Simulation summary

Calculations on the reaction Ru(chd)(CO)3 → RuC9H8O3(NH2)* (in which the surface's Si-N bond parts, with what it took from the surface in brackets; Ru(chd)(CO)3 = tricarbonyl(1,3-cyclohexadiene)ruthenium) on a-Si3N4 slab terminated by NH2 (4.3 nm⁻²) and NH (4.3 nm⁻²) (1.16 nm² cell, gas at 10 Pa) with transition-state theory on ωB97M-V//r2SCAN+rVV10 (remark: r2SCAN+rVV10 missed its lab check on sticking probabilities; its edge-sharing tetrahedra may be unusually reactive; one patch of a glass that a learned potential made; the product can fall back, so it assumes a further step that takes 1 s; the slab has a lower form; with estimated vibrations) yield a log10 of the net rate per site in s⁻¹ at 150 °C, for this reaction in the absence of competing ones of -15.4, a log10 of the net rate per site in s⁻¹ at 250 °C, for this reaction in the absence of competing ones of -13.1, a log10 of the net rate per site in s⁻¹ at 350 °C, for this reaction in the absence of competing ones of -11.8 and a log10 of the net rate per site in s⁻¹ at 450 °C, for this reaction in the absence of competing ones of -12.1.
Calculations on the reaction O-H* + Ta(NtBu)(NMe2)3 → O-Ta(NHtBu)(NMe2)3* (Ta(NtBu)(NMe2)3 = (tert-butylimido)tris(dimethylamido)tantalum) on methylated amorphous SiO2 (a model of SiOCH), with 2.8 Si-CH3 and 1.4 OH per nm² (1.45 nm² cell, gas at 10 Pa) with transition-state theory on ωB97M-V//r2SCAN+rVV10 (remark: r2SCAN+rVV10 missed its lab check on sticking probabilities; one patch of a glass that a learned potential made; the product can fall back, so it assumes a further step that takes 1 s; the slab may have a lower form; with estimated vibrations) yield a log10 of the net rate per site in s⁻¹ at 150 °C, for this reaction in the absence of competing ones of 2.5, a log10 of the net rate per site in s⁻¹ at 250 °C, for this reaction in the absence of competing ones of 0.8, a log10 of the net rate per site in s⁻¹ at 350 °C, for this reaction in the absence of competing ones of -2.0 and a log10 of the net rate per site in s⁻¹ at 450 °C, for this reaction in the absence of competing ones of -4.2.